Within transition-state theory with Eckart tunneling on PBE0-D3(BJ)//ωB97X-D3(BJ), the gas-phase abstraction Rh(acac)3 + CH3 → Rh(CH3C(O)CHC(CH2)O)(acac)2 + CH4 (acac: acetylacetonate) (remark: not checked against measurements) is found to have a log10 of the rate constant in cm³ molecule⁻¹ s⁻¹ (100 °C, high-pressure limit) of -15.7, a log10 of the rate constant in cm³ molecule⁻¹ s⁻¹ (200 °C, high-pressure limit) of -15.2, a log10 of the rate constant in cm³ molecule⁻¹ s⁻¹ (300 °C, high-pressure limit) of -14.8 and a log10 of the rate constant in cm³ molecule⁻¹ s⁻¹ (400 °C, high-pressure limit) of -14.5.
Within transition-state theory with Eckart tunneling on ωB97M-V//ωB97X-D3(BJ), the gas-phase silylation TaI5 + SiHCl3 → Ta(SiCl3)I4 + HI (remark: not checked against measurements) is found to have a log10 of the rate constant in cm³ molecule⁻¹ s⁻¹ (100 °C, high-pressure limit) of -32.2, a log10 of the rate constant in cm³ molecule⁻¹ s⁻¹ (200 °C, high-pressure limit) of -28.8, a log10 of the rate constant in cm³ molecule⁻¹ s⁻¹ (300 °C, high-pressure limit) of -26.6 and a log10 of the rate constant in cm³ molecule⁻¹ s⁻¹ (400 °C, high-pressure limit) of -25.0.
Within transition-state theory with Eckart tunneling on PW6B95-D3(BJ)//ωB97X-D3(BJ), the gas-phase protolysis of the antimony complex Sb(N(CH₃)₂)3 by N₂H₄ to give Sb(N(CH₃)₂)2(NH₂NH) + HN(CH₃)₂ (remark: the same calculation in ωB97M-V missed its lab check on rates; part of the path wasn't followed, so the barrier may be higher) is found to have a log10 of the rate constant in cm³ molecule⁻¹ s⁻¹ (100 °C, high-pressure limit) of -24.0, a log10 of the rate constant in cm³ molecule⁻¹ s⁻¹ (200 °C, high-pressure limit) of -22.1, a log10 of the rate constant in cm³ molecule⁻¹ s⁻¹ (300 °C, high-pressure limit) of -20.8 and a log10 of the rate constant in cm³ molecule⁻¹ s⁻¹ (400 °C, high-pressure limit) of -19.8.
the formation of W(CH₂)(CH₃)₅ and NH₃ from W(CH₃)₆ and NH₂ via gas-phase abstraction was studied in transition-state theory with Eckart tunneling on r²SCAN-D4//ωB97X-D3(BJ) (remark: not checked against measurements), where its log10 of the rate constant in cm³ molecule⁻¹ s⁻¹ (100 °C, high-pressure limit) equals -12.9, its log10 of the rate constant in cm³ molecule⁻¹ s⁻¹ (200 °C, high-pressure limit) equals -12.9, its log10 of the rate constant in cm³ molecule⁻¹ s⁻¹ (300 °C, high-pressure limit) equals -12.9 and its log10 of the rate constant in cm³ molecule⁻¹ s⁻¹ (400 °C, high-pressure limit) equals -12.9.
SiHCl₂OCH₃ + CH₃OH → SiCl₂(OCH₃)₂ + H₂ (gas-phase protonolysis) was studied in transition-state theory with Eckart tunneling on r²SCAN-D4//ωB97X-D3(BJ) (remark: the same calculation in ωB97M-V missed its lab check on rates), where its log10 of the rate constant in cm³ molecule⁻¹ s⁻¹ (100 °C, high-pressure limit) equals -28.8, its log10 of the rate constant in cm³ molecule⁻¹ s⁻¹ (200 °C, high-pressure limit) equals -26.0, its log10 of the rate constant in cm³ molecule⁻¹ s⁻¹ (300 °C, high-pressure limit) equals -24.0 and its log10 of the rate constant in cm³ molecule⁻¹ s⁻¹ (400 °C, high-pressure limit) equals -22.6.
Within transition-state theory with Eckart tunneling on CCSD(T)//ωB97X-D3(BJ), the gas-phase protolysis VOCl3 + H2O2 → VO(OOH)Cl2 + HCl (remark: the same calculation in ωB97M-V missed its lab check on rates; its basis overbinds saddles with such heavy atoms, so the barrier is probably too low) is found to have a log10 of the rate constant in cm³ molecule⁻¹ s⁻¹ (100 °C, high-pressure limit) of -21.1, a log10 of the rate constant in cm³ molecule⁻¹ s⁻¹ (200 °C, high-pressure limit) of -19.7, a log10 of the rate constant in cm³ molecule⁻¹ s⁻¹ (300 °C, high-pressure limit) of -18.7 and a log10 of the rate constant in cm³ molecule⁻¹ s⁻¹ (400 °C, high-pressure limit) of -18.0.
Within transition-state theory with Eckart tunneling on ωB97M-V//ωB97X-D3(BJ), the vapor-phase ligand metathesis of NbBr₅ with BCl₃ giving NbBr₄Cl and BBrCl₂ (remark: not checked against measurements) is found to have a log10 of the rate constant in cm³ molecule⁻¹ s⁻¹ (100 °C, high-pressure limit) of -17.1, a log10 of the rate constant in cm³ molecule⁻¹ s⁻¹ (200 °C, high-pressure limit) of -16.7, a log10 of the rate constant in cm³ molecule⁻¹ s⁻¹ (300 °C, high-pressure limit) of -16.4 and a log10 of the rate constant in cm³ molecule⁻¹ s⁻¹ (400 °C, high-pressure limit) of -16.2.
the vapor-phase ligand metathesis of MoO₂I₂ with TiCl₄ giving MoO₂ClI and TiCl₃I was studied in transition-state theory with Eckart tunneling on ωB97M-V//ωB97X-D3(BJ) (remark: not checked against measurements), where its log10 of the rate constant in cm³ molecule⁻¹ s⁻¹ (100 °C, high-pressure limit) equals -20.0, its log10 of the rate constant in cm³ molecule⁻¹ s⁻¹ (200 °C, high-pressure limit) equals -19.1, its log10 of the rate constant in cm³ molecule⁻¹ s⁻¹ (300 °C, high-pressure limit) equals -18.4 and its log10 of the rate constant in cm³ molecule⁻¹ s⁻¹ (400 °C, high-pressure limit) equals -18.0.
Within transition-state theory with Eckart tunneling on r²SCAN-D4//ωB97X-D3(BJ), the gas-phase protolysis of the tantalum complex Ta(N(CH₃)₂)5 by CH₃OH to give Ta(N(CH₃)₂)4(CH₃O) + HN(CH₃)₂ (remark: the same calculation in ωB97M-V missed its lab check on rates; overstated, as the saddle lies below the reactants) is found to have a log10 of the rate constant in cm³ molecule⁻¹ s⁻¹ (100 °C, high-pressure limit) of -12.9, a log10 of the rate constant in cm³ molecule⁻¹ s⁻¹ (200 °C, high-pressure limit) of -13.5, a log10 of the rate constant in cm³ molecule⁻¹ s⁻¹ (300 °C, high-pressure limit) of -13.8 and a log10 of the rate constant in cm³ molecule⁻¹ s⁻¹ (400 °C, high-pressure limit) of -14.0.
the protolytic ligand substitution of NbBr₅(g) with (CH₃)₂NNH₂(g) that produces Nb(CH₃N(CH₃)NH)Br₄(g) and releases HBr(g) was studied in transition-state theory with Eckart tunneling on PW6B95-D3(BJ)//ωB97X-D3(BJ) (remark: the same calculation in ωB97M-V missed its lab check on rates; overstated, as the saddle lies below the reactants), where its log10 of the rate constant in cm³ molecule⁻¹ s⁻¹ (100 °C, high-pressure limit) equals -14.1, its log10 of the rate constant in cm³ molecule⁻¹ s⁻¹ (200 °C, high-pressure limit) equals -14.4, its log10 of the rate constant in cm³ molecule⁻¹ s⁻¹ (300 °C, high-pressure limit) equals -14.6 and its log10 of the rate constant in cm³ molecule⁻¹ s⁻¹ (400 °C, high-pressure limit) equals -14.7.
SiH₃N(CH₃)₂ + CH₃CH₂OH → SiH₃OCH₂CH₃ + HN(CH₃)₂ (gas-phase protonolysis) was studied in transition-state theory with Eckart tunneling on ωB97M-V//ωB97X-D3(BJ) (remark: this method missed its lab check on rates), where its log10 of the rate constant in cm³ molecule⁻¹ s⁻¹ (100 °C, high-pressure limit) equals -22.7, its log10 of the rate constant in cm³ molecule⁻¹ s⁻¹ (200 °C, high-pressure limit) equals -21.2, its log10 of the rate constant in cm³ molecule⁻¹ s⁻¹ (300 °C, high-pressure limit) equals -20.2 and its log10 of the rate constant in cm³ molecule⁻¹ s⁻¹ (400 °C, high-pressure limit) equals -19.5.
the vapor-phase ligand metathesis of SiHI₂CH₂CH₃ with Zn(C₂H₅)₂ giving SiI₂(CH₂CH₃)₂ and ZnH(C₂H₅) was studied in transition-state theory with Eckart tunneling on r²SCAN-D4//ωB97X-D3(BJ) (remark: not checked against measurements), where its log10 of the rate constant in cm³ molecule⁻¹ s⁻¹ (100 °C, high-pressure limit) equals -30.1, its log10 of the rate constant in cm³ molecule⁻¹ s⁻¹ (200 °C, high-pressure limit) equals -27.3, its log10 of the rate constant in cm³ molecule⁻¹ s⁻¹ (300 °C, high-pressure limit) equals -25.4 and its log10 of the rate constant in cm³ molecule⁻¹ s⁻¹ (400 °C, high-pressure limit) equals -24.1.
Within transition-state theory with Eckart tunneling on r²SCAN-D4//ωB97X-D3(BJ), the gas-phase silylation SiH(N(CH3)2)3 + Si2H6 → CH3N(CH3)SiH(SiH3)N(CH3)CH3 + SiH3N(CH3)2 (remark: not checked against measurements) is found to have a log10 of the rate constant in cm³ molecule⁻¹ s⁻¹ (100 °C, high-pressure limit) of -40.4, a log10 of the rate constant in cm³ molecule⁻¹ s⁻¹ (200 °C, high-pressure limit) of -35.3, a log10 of the rate constant in cm³ molecule⁻¹ s⁻¹ (300 °C, high-pressure limit) of -31.9 and a log10 of the rate constant in cm³ molecule⁻¹ s⁻¹ (400 °C, high-pressure limit) of -29.5.
the gas-phase ligand exchange PtH(CH3)(cod) + AlH3 → PtH2(cod) + AlH2(CH3) (cod: 1,5-cyclooctadiene) was studied in transition-state theory with Eckart tunneling on PBE0-D3(BJ)//ωB97X-D3(BJ) (remark: not checked against measurements; in ωB97M-V at 300 °C it's limited by collisions, so only an upper bound; one step's saddle wasn't found in DFT; overstated, as the saddle lies below the reactants), where its log10 of the rate constant in cm³ molecule⁻¹ s⁻¹ (100 °C, high-pressure limit) equals -9.4, its log10 of the rate constant in cm³ molecule⁻¹ s⁻¹ (200 °C, high-pressure limit) equals -9.3, its log10 of the rate constant in cm³ molecule⁻¹ s⁻¹ (300 °C, high-pressure limit) equals -9.3 and its log10 of the rate constant in cm³ molecule⁻¹ s⁻¹ (400 °C, high-pressure limit) equals -9.6.
Within transition-state theory with Eckart tunneling on r²SCAN-D4//ωB97X-D3(BJ), the gas-phase abstraction Ru(Me-amd)2(CO)2 + OH → Ru(CH3NC(CH2)NCH3)(Me-amd)(CO)2 + H2O (Me-amd: N,N'-dimethylacetamidinate) (remark: not checked against measurements) is found to have a log10 of the rate constant in cm³ molecule⁻¹ s⁻¹ (100 °C, high-pressure limit) of -9.4, a log10 of the rate constant in cm³ molecule⁻¹ s⁻¹ (200 °C, high-pressure limit) of -9.8, a log10 of the rate constant in cm³ molecule⁻¹ s⁻¹ (300 °C, high-pressure limit) of -10.3 and a log10 of the rate constant in cm³ molecule⁻¹ s⁻¹ (400 °C, high-pressure limit) of -10.6.
Within transition-state theory with Eckart tunneling on PW6B95-D3(BJ)//ωB97X-D3(BJ), Al(CH₃)₂(NH₂) + NH₃ → Al(CH₃)(NH₂)₂ + CH₄ (gas-phase protonolysis) (remark: the same calculation in ωB97M-V missed its lab check on rates) is found to have a log10 of the rate constant in cm³ molecule⁻¹ s⁻¹ (100 °C, high-pressure limit) of -18.1, a log10 of the rate constant in cm³ molecule⁻¹ s⁻¹ (200 °C, high-pressure limit) of -17.1, a log10 of the rate constant in cm³ molecule⁻¹ s⁻¹ (300 °C, high-pressure limit) of -16.3 and a log10 of the rate constant in cm³ molecule⁻¹ s⁻¹ (400 °C, high-pressure limit) of -15.7.
Within transition-state theory with Eckart tunneling on PW6B95-D3(BJ)//ωB97X-D3(BJ), the gas-phase protolysis TaH2(CH3O)3 + H2 → TaH3(CH3O)2 + CH3OH (remark: the same calculation in ωB97M-V missed its lab check on rates) is found to have a log10 of the rate constant in cm³ molecule⁻¹ s⁻¹ (100 °C, high-pressure limit) of -29.1, a log10 of the rate constant in cm³ molecule⁻¹ s⁻¹ (200 °C, high-pressure limit) of -25.5, a log10 of the rate constant in cm³ molecule⁻¹ s⁻¹ (300 °C, high-pressure limit) of -23.2 and a log10 of the rate constant in cm³ molecule⁻¹ s⁻¹ (400 °C, high-pressure limit) of -21.6.
the gas-phase ligand exchange NbF5 + SiCl(CH3)3 → NbClF4 + SiF(CH3)3 was studied in transition-state theory with Eckart tunneling on PBE0-D3(BJ)//ωB97X-D3(BJ) (remark: not checked against measurements), where its log10 of the rate constant in cm³ molecule⁻¹ s⁻¹ (100 °C, high-pressure limit) equals -21.7, its log10 of the rate constant in cm³ molecule⁻¹ s⁻¹ (200 °C, high-pressure limit) equals -20.2, its log10 of the rate constant in cm³ molecule⁻¹ s⁻¹ (300 °C, high-pressure limit) equals -19.2 and its log10 of the rate constant in cm³ molecule⁻¹ s⁻¹ (400 °C, high-pressure limit) equals -18.5.
the gas-phase ligand exchange Cu(dmap)2 + BCl3 → Cu(dmap)Cl + BCl2OCH(CH2N(CH3)2)(CH3) (dmap: 1-dimethylamino-2-propoxide) was studied in transition-state theory with Eckart tunneling on PW6B95-D3(BJ)//ωB97X-D3(BJ) (remark: not checked against measurements; in ωB97M-V at 300 °C it's limited by collisions, so only an upper bound; overstated, as the saddle lies below the reactants), where its log10 of the rate constant in cm³ molecule⁻¹ s⁻¹ (100 °C, high-pressure limit) equals -9.6, its log10 of the rate constant in cm³ molecule⁻¹ s⁻¹ (200 °C, high-pressure limit) equals -9.6, its log10 of the rate constant in cm³ molecule⁻¹ s⁻¹ (300 °C, high-pressure limit) equals -9.5 and its log10 of the rate constant in cm³ molecule⁻¹ s⁻¹ (400 °C, high-pressure limit) equals -9.5.
Ta(N(CH₃)₂)5 + SiH₂Cl₂ → Ta(N(CH₃)₂)4(SiHCl₂) + HN(CH₃)₂ (silylation, gas phase) was studied in transition-state theory with Eckart tunneling on ωB97M-V//ωB97X-D3(BJ) (remark: not checked against measurements), where its log10 of the rate constant in cm³ molecule⁻¹ s⁻¹ (100 °C, high-pressure limit) equals -28.1, its log10 of the rate constant in cm³ molecule⁻¹ s⁻¹ (200 °C, high-pressure limit) equals -25.6, its log10 of the rate constant in cm³ molecule⁻¹ s⁻¹ (300 °C, high-pressure limit) equals -24.0 and its log10 of the rate constant in cm³ molecule⁻¹ s⁻¹ (400 °C, high-pressure limit) equals -22.8.
Within transition-state theory with Eckart tunneling on PBE0-D3(BJ)//ωB97X-D3(BJ), the gas-phase protolysis NbH3Cp2 + HI → NbH3CpI + CpH (remark: the same calculation in ωB97M-V missed its lab check on rates; one step's saddle wasn't found in DFT) is found to have a log10 of the rate constant in cm³ molecule⁻¹ s⁻¹ (100 °C, high-pressure limit) of -30.9, a log10 of the rate constant in cm³ molecule⁻¹ s⁻¹ (200 °C, high-pressure limit) of -27.1, a log10 of the rate constant in cm³ molecule⁻¹ s⁻¹ (300 °C, high-pressure limit) of -24.6 and a log10 of the rate constant in cm³ molecule⁻¹ s⁻¹ (400 °C, high-pressure limit) of -22.9.
the gas-phase ligand exchange TaHF4 + SiH4 → TaH2F3 + SiH3F was studied in transition-state theory with Eckart tunneling on PW6B95-D3(BJ)//ωB97X-D3(BJ) (remark: not checked against measurements), where its log10 of the rate constant in cm³ molecule⁻¹ s⁻¹ (100 °C, high-pressure limit) equals -24.4, its log10 of the rate constant in cm³ molecule⁻¹ s⁻¹ (200 °C, high-pressure limit) equals -22.1, its log10 of the rate constant in cm³ molecule⁻¹ s⁻¹ (300 °C, high-pressure limit) equals -20.5 and its log10 of the rate constant in cm³ molecule⁻¹ s⁻¹ (400 °C, high-pressure limit) equals -19.4.
the formation of Ga(CH₃CH)(C₂H₅)₂ and CHF₃ from Ga(C₂H₅)₃ and CF₃ via gas-phase abstraction was studied in transition-state theory with Eckart tunneling on PBE0-D3(BJ)//ωB97X-D3(BJ), where its log10 of the rate constant in cm³ molecule⁻¹ s⁻¹ (100 °C, high-pressure limit) equals -15.2, its log10 of the rate constant in cm³ molecule⁻¹ s⁻¹ (200 °C, high-pressure limit) equals -15.0, its log10 of the rate constant in cm³ molecule⁻¹ s⁻¹ (300 °C, high-pressure limit) equals -14.8 and its log10 of the rate constant in cm³ molecule⁻¹ s⁻¹ (400 °C, high-pressure limit) equals -14.6.
the gas-phase oxidative addition Ru(cod)(CO)2 + SiH2Cl2 → Ru(SiH2Cl)(cod)Cl(CO)2 (cod: 1,5-cyclooctadiene) was studied in transition-state theory with Eckart tunneling on ωB97M-V//ωB97X-D3(BJ) (remark: this method missed its lab check on rates; overstated, as the saddle lies below the reactants; may be far slower at low pressure), where its log10 of the rate constant in cm³ molecule⁻¹ s⁻¹ (100 °C, high-pressure limit) equals -14.1, its log10 of the rate constant in cm³ molecule⁻¹ s⁻¹ (200 °C, high-pressure limit) equals -14.6, its log10 of the rate constant in cm³ molecule⁻¹ s⁻¹ (300 °C, high-pressure limit) equals -14.9 and its log10 of the rate constant in cm³ molecule⁻¹ s⁻¹ (400 °C, high-pressure limit) equals -15.0.
Within transition-state theory with Eckart tunneling on PW6B95-D3(BJ)//ωB97X-D3(BJ), the vapor-phase ligand metathesis of In(CH₃)₃ with SnCl₄ giving In(CH₃)₂Cl and Sn(CH₃)Cl₃ (remark: not checked against measurements) is found to have a log10 of the rate constant in cm³ molecule⁻¹ s⁻¹ (100 °C, high-pressure limit) of -16.8, a log10 of the rate constant in cm³ molecule⁻¹ s⁻¹ (200 °C, high-pressure limit) of -16.5, a log10 of the rate constant in cm³ molecule⁻¹ s⁻¹ (300 °C, high-pressure limit) of -16.2 and a log10 of the rate constant in cm³ molecule⁻¹ s⁻¹ (400 °C, high-pressure limit) of -16.1.
Within transition-state theory with Eckart tunneling on r²SCAN-D4//ωB97X-D3(BJ), the reaction of VCl₄ with SiH₂Cl₂ to form V(SiHCl₂)Cl₃ and HCl in the gas phase (remark: not checked against measurements; spin-contaminated) is found to have a log10 of the rate constant in cm³ molecule⁻¹ s⁻¹ (100 °C, high-pressure limit) of -35.9, a log10 of the rate constant in cm³ molecule⁻¹ s⁻¹ (200 °C, high-pressure limit) of -31.3, a log10 of the rate constant in cm³ molecule⁻¹ s⁻¹ (300 °C, high-pressure limit) of -28.2 and a log10 of the rate constant in cm³ molecule⁻¹ s⁻¹ (400 °C, high-pressure limit) of -26.1.
the gas-phase ligand exchange TaH3Cp2 + AlCl3 → TaH3CpCl + AlCpCl2 was studied in transition-state theory with Eckart tunneling on r²SCAN-D4//ωB97X-D3(BJ) (remark: not checked against measurements; the pair may be trapped as a complex), where its log10 of the rate constant in cm³ molecule⁻¹ s⁻¹ (100 °C, high-pressure limit) equals -26.1, its log10 of the rate constant in cm³ molecule⁻¹ s⁻¹ (200 °C, high-pressure limit) equals -23.8, its log10 of the rate constant in cm³ molecule⁻¹ s⁻¹ (300 °C, high-pressure limit) equals -22.3 and its log10 of the rate constant in cm³ molecule⁻¹ s⁻¹ (400 °C, high-pressure limit) equals -21.2.
Within transition-state theory with Eckart tunneling on CCSD(T)//ωB97X-D3(BJ), the gas-phase addition pathway from WO₂Cl₂ + HBr to WO(OH)BrCl₂ (remark: not checked against measurements; part of the path wasn't followed, so the barrier may be higher; may be far slower at low pressure; its basis overbinds saddles with such heavy atoms, so the barrier is probably too low) is found to have a log10 of the rate constant in cm³ molecule⁻¹ s⁻¹ (100 °C, high-pressure limit) of -18.9, a log10 of the rate constant in cm³ molecule⁻¹ s⁻¹ (200 °C, high-pressure limit) of -17.8, a log10 of the rate constant in cm³ molecule⁻¹ s⁻¹ (300 °C, high-pressure limit) of -17.1 and a log10 of the rate constant in cm³ molecule⁻¹ s⁻¹ (400 °C, high-pressure limit) of -16.5.
the vapor-phase ligand metathesis of BBr₂CH₂CH₃ with Zn(C₂H₅)₂ giving BBr(CH₂CH₃)₂ and Zn(C₂H₅)Br was studied in transition-state theory with Eckart tunneling on ωB97M-V//ωB97X-D3(BJ) (remark: not checked against measurements; overstated, as the saddle lies below the reactants), where its log10 of the rate constant in cm³ molecule⁻¹ s⁻¹ (100 °C, high-pressure limit) equals -16.6, its log10 of the rate constant in cm³ molecule⁻¹ s⁻¹ (200 °C, high-pressure limit) equals -16.6, its log10 of the rate constant in cm³ molecule⁻¹ s⁻¹ (300 °C, high-pressure limit) equals -16.5 and its log10 of the rate constant in cm³ molecule⁻¹ s⁻¹ (400 °C, high-pressure limit) equals -16.4.
Within transition-state theory with Eckart tunneling on ωB97M-V//ωB97X-D3(BJ) (ωB97X-V for some structures), the vapor-phase ligand metathesis of WO(CH₃)F₃ with Al(CH₃)₃ giving WO(CH₃)₂F₂ and Al(CH₃)₂F (remark: not checked against measurements; overstated, as the saddle lies below the reactants) is found to have a log10 of the rate constant in cm³ molecule⁻¹ s⁻¹ (100 °C, high-pressure limit) of -9.7, a log10 of the rate constant in cm³ molecule⁻¹ s⁻¹ (200 °C, high-pressure limit) of -10.5, a log10 of the rate constant in cm³ molecule⁻¹ s⁻¹ (300 °C, high-pressure limit) of -11.3 and a log10 of the rate constant in cm³ molecule⁻¹ s⁻¹ (400 °C, high-pressure limit) of -11.8.
the gas-phase protolysis Ir(CH2CHCHCH2)Cp + HCl → Ir(CH2CHCHCH2)Cl + CpH was studied in transition-state theory with Eckart tunneling on r²SCAN-D4//ωB97X-D3(BJ) (remark: the same calculation in ωB97M-V missed its lab check on rates), where its log10 of the rate constant in cm³ molecule⁻¹ s⁻¹ (100 °C, high-pressure limit) equals -25.5, its log10 of the rate constant in cm³ molecule⁻¹ s⁻¹ (200 °C, high-pressure limit) equals -22.8, its log10 of the rate constant in cm³ molecule⁻¹ s⁻¹ (300 °C, high-pressure limit) equals -21.0 and its log10 of the rate constant in cm³ molecule⁻¹ s⁻¹ (400 °C, high-pressure limit) equals -19.7.
the vapor-phase ligand metathesis of Ti(CH₃)Cl₃ with BCl₃ giving TiCl₄ and BCl₂CH₃ was studied in transition-state theory with Eckart tunneling on PW6B95-D3(BJ)//ωB97X-D3(BJ) (remark: not checked against measurements), where its log10 of the rate constant in cm³ molecule⁻¹ s⁻¹ (100 °C, high-pressure limit) equals -24.9, its log10 of the rate constant in cm³ molecule⁻¹ s⁻¹ (200 °C, high-pressure limit) equals -22.9, its log10 of the rate constant in cm³ molecule⁻¹ s⁻¹ (300 °C, high-pressure limit) equals -21.6 and its log10 of the rate constant in cm³ molecule⁻¹ s⁻¹ (400 °C, high-pressure limit) equals -20.6.